First-principles data

We ran r²SCAN with HSE06 band edges on a Rh dopant on a Zn site in sphalerite (ZnS) (with the pure elements as reservoirs) (remark: not checked against measurements) and found that its defect formation enthalpy with the Fermi energy at midgap is 2.54 eV and its stable charge state q at midgap EF is 0.00 e. We ran r²SCAN with HSE06 band edges on an O interstitial in InAlP2 [P-4m2] (with the pure elements as reservoirs) (remark: a lower state may be missing; not checked against measurements) and found that its defect formation enthalpy with the Fermi energy at midgap is -2.16 eV and its stable charge state q at midgap EF is 0.00 e. When interstitial Ni in 1T-HfS2 [P-3m1] (with the pure elements as reservoirs) is calculated with r²SCAN+rVV10 with HSE06 band edges (remark: a lower state may be missing; not checked against measurements), the defect formation enthalpy with the Fermi energy at midgap is -0.07 eV and the stable charge state q at midgap EF is 0.00 e. When W on Pb's site in galena (PbS) [Fm-3m] (with the pure elements as reservoirs) is calculated with HSE06 (remark: a hybrid suits this metal reservoir poorly; not checked against measurements), the defect formation enthalpy with the Fermi energy at midgap is 1.62 eV, the stable charge state q at midgap EF is 2 e, the formation energy at the VBM for charge state +4 is 0.24 eV, the formation energy at the VBM for charge state +3 is 0.47 eV, the formation energy at the VBM for charge state +2 is 0.82 eV and the formation energy at the VBM for charge state +1 is 1.35 eV. When a Ga dopant on an Al site in Al2SbAs [P-4m2] (an ordered alloy, with the pure elements as reservoirs) is calculated with rev-vdW-DF2 with HSE06 band edges (remark: not checked against measurements), the defect formation enthalpy with the Fermi energy at midgap is 0.25 eV and the stable charge state q at midgap EF is 0.00 e. When a Zn dopant on a Mo site in 2H-MoTe2 [P6_3/mmc] (with the pure elements as reservoirs) is calculated with rev-vdW-DF2 with HSE06 band edges (remark: not converged with the cell's size; not checked against measurements), the defect formation enthalpy with the Fermi energy at midgap is 2.75 eV and the stable charge state q at midgap EF is 0.00 e. We ran rev-vdW-DF2 with HSE06 band edges on Ti on Al's site in GaAlSb2 [P-4m2] (an ordered alloy, with the pure elements as reservoirs) (remark: not checked against measurements) and found that its defect formation enthalpy with the Fermi energy at midgap is 1.24 eV and its stable charge state q at midgap EF is 0.00 e. We ran r²SCAN+rVV10 with HSE06 band edges on a Pt interstitial in Ge4SeS3 [P-1] (an ordered alloy, with the pure elements as reservoirs) (remark: a lower state may be missing; not checked against measurements) and found that its defect formation enthalpy with the Fermi energy at midgap is 0.30 eV and its stable charge state q at midgap EF is 0.00 e. When a Pd interstitial in ZnTe [F-43m] (with the pure elements as reservoirs) is calculated with r²SCAN+rVV10 with HSE06 band edges (remark: a lower state may be missing; not checked against measurements), the defect formation enthalpy with the Fermi energy at midgap is 0.84 eV and the stable charge state q at midgap EF is 0.00 e. We ran rev-vdW-DF2 with HSE06 band edges on a W interstitial in MgZnSe2 [P-4m2] (an ordered alloy, with the pure elements as reservoirs) (remark: a lower state may be missing; not checked against measurements) and found that its defect formation enthalpy with the Fermi energy at midgap is 5.15 eV and its stable charge state q at midgap EF is 2 e. When a Pd dopant on a Ta site in B-Ta2O5 (in the growth that favours it most, with chemical potentials relative to the elements of -0.08 eV for Pd and -8.07 eV for Ta) is calculated with r²SCAN with HSE06 band edges (remark: not checked against measurements), the defect formation enthalpy with the Fermi energy at midgap is 2.18 eV. We ran r²SCAN with HSE06 band edges on a Fe dopant on a Hf site in ferroelectric orthorhombic HfO2 (in the growth that favours it most, with chemical potentials relative to the elements of -2.59 eV for Fe and -9.15 eV for Hf) (remark: not checked against measurements) and found that its defect formation enthalpy with the Fermi energy at midgap is 0.28 eV. We ran HSE06 on a Si dopant on an O site in ferroelectric LiTaO3 (with the pure elements as reservoirs) (remark: an unsure finite-size correction; not checked against measurements) and found that its defect formation enthalpy with the Fermi energy at midgap is -0.50 eV. When a Bi dopant on a P site in zincblende AlP (with the pure elements as reservoirs) is calculated with rev-vdW-DF2 with HSE06 band edges (remark: not checked against measurements), the defect formation enthalpy with the Fermi energy at midgap is 2.31 eV and the stable charge state q at midgap EF is 0.00 e. When Be on Al's site in Ga3AlP4 [P-43m] (an ordered alloy, with the pure elements as reservoirs) is calculated with HSE06 (remark: not checked against measurements), the defect formation enthalpy with the Fermi energy at midgap is 0.72 eV, the stable charge state q at midgap EF is -1 e and the formation energy at the VBM for charge state -1 is 1.86 eV. When a K dopant on an Al site in GaAl3P4 [P-43m] (an ordered alloy, with the pure elements as reservoirs) is calculated with HSE06 (remark: not checked against measurements), the defect formation enthalpy with the Fermi energy at midgap is 4.98 eV, the stable charge state q at midgap EF is -1 e, the formation energy at the VBM for charge state +3 is 4.52 eV, the formation energy at the VBM for charge state +1 is 4.57 eV, the formation energy at the VBM for charge state 0 is 5.07 eV and the formation energy at the VBM for charge state -1 is 6.13 eV. We ran HSE06 on Ce on Ta's site in Aurivillius-phase SrBi2Ta2O9 [Cmc21] (with the pure elements as reservoirs) (remark: a hybrid suits this metal reservoir poorly; not checked against measurements) and found that its defect formation enthalpy with the Fermi energy at midgap is 0.92 eV, its stable charge state q at midgap EF is -1 e, its formation energy at the VBM for charge state +1 is 0.58 eV and its formation energy at the VBM for charge state -1 is 2.80 eV. When a Be dopant on a Ge site in Ge4Se3S [P-1] (an ordered alloy, on the 2i site with 1 S + 2 Se neighbours at a mean 2.53 Å, with the pure elements as reservoirs) is calculated with rev-vdW-DF2 with HSE06 band edges (remark: a lower state may be missing; not checked against measurements), the defect formation enthalpy with the Fermi energy at midgap is -0.37 eV and the stable charge state q at midgap EF is 0.00 e. When a K dopant on a Cd site in Mg3CdTe4 [P-43m] (an ordered alloy, with the pure elements as reservoirs) is calculated with r²SCAN+rVV10 with HSE06 band edges (remark: not converged with the cell's size; not checked against measurements), the defect formation enthalpy with the Fermi energy at midgap is 0.19 eV and the stable charge state q at midgap EF is -1 e. When an Ar interstitial in HfSiO4 [I4_1/amd] (with the pure elements as reservoirs) is calculated with HSE06 (remark: a lower state may be missing; not checked against measurements), the defect formation enthalpy with the Fermi energy at midgap is 8.08 eV, the stable charge state q at midgap EF is 0.00 e, the formation energy at the VBM for charge state 0 is 8.08 eV and the formation energy at the VBM for charge state -2 is 19.98 eV. When a vanadium dopant on a B site in c-BN (with the pure elements as reservoirs) is calculated with HSE06 (remark: a hybrid suits this metal reservoir poorly; not checked against measurements), the defect formation enthalpy with the Fermi energy at midgap is 5.09 eV, the stable charge state q at midgap EF is 0.00 e, the formation energy at the VBM for charge state +2 is 2.92 eV, the formation energy at the VBM for charge state +1 is 3.17 eV, the formation energy at the VBM for charge state 0 is 5.09 eV and the formation energy at the VBM for charge state -1 is 10.54 eV. We ran rev-vdW-DF2 with HSE06 band edges on interstitial Cl in orthorhombic Sb2Se3 [Pnma] (with the pure elements as reservoirs) (remark: a lower state may be missing; not converged with the cell's size; not checked against measurements) and found that its defect formation enthalpy with the Fermi energy at midgap is -0.18 eV and its stable charge state q at midgap EF is -1 e. We ran r²SCAN with HSE06 band edges on C on Zn's site in MgZn7Se8 [F-43m] (an ordered alloy, on the 24g site with 4 Se neighbours at a mean 2.46 Å, with the pure elements as reservoirs) (remark: not checked against measurements) and found that its defect formation enthalpy with the Fermi energy at midgap is 6.71 eV and its stable charge state q at midgap EF is 1 e. We ran rev-vdW-DF2 with HSE06 band edges on a Sb dopant on a S site in Zn4SeS3 [P-43m] (an ordered alloy, with the pure elements as reservoirs) (remark: not checked against measurements) and found that its defect formation enthalpy with the Fermi energy at midgap is 3.16 eV and its stable charge state q at midgap EF is -1 e. We ran r²SCAN with HSE06 band edges on a Pd dopant on an In site in hexagonal InN (with the pure elements as reservoirs) (remark: an unsure finite-size correction; a lower state may be missing; not checked against measurements) and found that its defect formation enthalpy with the Fermi energy at midgap is 3.41 eV and its stable charge state q at midgap EF is 3 e. We ran rev-vdW-DF2 with HSE06 band edges on a Ni dopant on a Bi site in paraguanajuatite (Bi2Se3) (with the pure elements as reservoirs) (remark: not checked against measurements) and found that its defect formation enthalpy with the Fermi energy at midgap is 1.60 eV and its stable charge state q at midgap EF is -1 e. We ran rev-vdW-DF2 with HSE06 band edges on Bi on Al's site in AlSb [F-43m] (with the pure elements as reservoirs) (remark: not checked against measurements) and found that its defect formation enthalpy with the Fermi energy at midgap is 1.74 eV and its stable charge state q at midgap EF is 0.00 e. When a K interstitial in HfZrO4 [Cmmm] (with the pure elements as reservoirs) is calculated with rev-vdW-DF2 with HSE06 band edges (remark: a lower state may be missing; not checked against measurements), the defect formation enthalpy with the Fermi energy at midgap is 3.23 eV and the stable charge state q at midgap EF is 1 e. When a Mn dopant on an Al site in MgAl2O4 spinel [Fd-3m] (with the pure elements as reservoirs) is calculated with HSE06 (remark: a hybrid suits this metal reservoir poorly; not checked against measurements), the defect formation enthalpy with the Fermi energy at midgap is 2.96 eV, the stable charge state q at midgap EF is 0.00 e, the formation energy at the VBM for charge state +1 is 0.13 eV, the formation energy at the VBM for charge state 0 is 2.96 eV and the formation energy at the VBM for charge state -1 is 7.11 eV. We ran HSE06 on a Sc dopant on a Ge site in α-quartz GeO2 [P3_121] (with the pure elements as reservoirs) (remark: a hybrid suits this metal reservoir poorly; not checked against measurements) and found that its defect formation enthalpy with the Fermi energy at midgap is -2.43 eV, its stable charge state q at midgap EF is -1 e, its formation energy at the VBM for charge state +1 is -3.01 eV and its formation energy at the VBM for charge state -1 is 0.36 eV. When interstitial P in rhombohedral BaTiO3 [R3m] (with the pure elements as reservoirs) is calculated with rev-vdW-DF2 with HSE06 band edges (remark: a lower state may be missing; not checked against measurements), the defect formation enthalpy with the Fermi energy at midgap is 1.61 eV and the stable charge state q at midgap EF is 3 e. We ran r²SCAN with HSE06 band edges on Bi on In's site in InAl3As4 [P-43m] (an ordered alloy, with the pure elements as reservoirs) (remark: not checked against measurements) and found that its defect formation enthalpy with the Fermi energy at midgap is 2.16 eV and its stable charge state q at midgap EF is 0.00 e.